1. RbKCoH<sub>5</sub> (Imma, orthorhombic): HSE computed E<sub>g</sub>^dir 3.16 eV
2. Hf<sub>3</sub>CBi (Cmcm, orthorhombic): r²SCAN hyperbolic bandwidth 0.00 eV, CIELAB chroma C*<sub>ab</sub> 7, lightness index L* 73, color coordinate a* 3, b* color value (+ yellow, − blue) 6, minimum ħω_p over polarizations 2.68 eV
3. LiCuHgS<sub>2</sub> (P3m1, trigonal): r²SCAN volume 18.2 A^3/atom
4. Zn<sub>2</sub>Al (P6<sub>3</sub>/mmc, hexagonal): r²SCAN computed bandgap energy 0.00 eV
5. TiNb<sub>2</sub>B<sub>2</sub> (P4/mbm, tetragonal): GGA-PBE density 6.87 g/cc, ΔE vs. competing phases -10 meV/atom, cohesion energy 7.03 eV/atom, density of states at the Fermi level 0.67 per eV per atom
6. CsKLiGaF<sub>6</sub> (F-43m, cubic): GGA-PBEsol electronic dielectric constant 2.35, lowest optical phonon frequency at Γ 93 cm^-1, highest phonon frequency at Γ with the non-analytical term correction 481 cm^-1, mean polar phonon frequency 110 cm^-1
7. LuSc<sub>2</sub>Tc (Fm-3m, cubic): r²SCAN+rVV10 density 7.46 g/cc, cohesion energy 4.86 eV/atom, density of states at the Fermi level 1.03 per eV per atom
8. ZrCuBe (P6<sub>3</sub>/mmc, hexagonal): r²SCAN density 6.18 g/cc, ΔE vs. competing phases 98 meV/atom, cohesion energy 4.59 eV/atom, density of states at the Fermi level 0.83 per eV per atom
9. MgPd(SO<sub>4</sub>)<sub>2</sub> (P2<sub>1</sub>/c, monoclinic): r²SCAN net spin moment 0.00 Bohr magnetons per atom
10. YbRu (Pm-3m): r²SCAN volume 18.5 A^3/atom
11. GaAsO<sub>4</sub> (C222<sub>1</sub>, orthorhombic): HSE computed bandgap energy 5.50 eV
12. Cs<sub>2</sub>PoBr<sub>6</sub> (Fm-3m, cubic), start: HSE06: G₀W₀@HSE06 minimum direct G0W0 band gap (HSE06 starting point) 4.57 eV, G0W0 offset of the lowest direct gap above the band gap (HSE06 starting point) 0.32 eV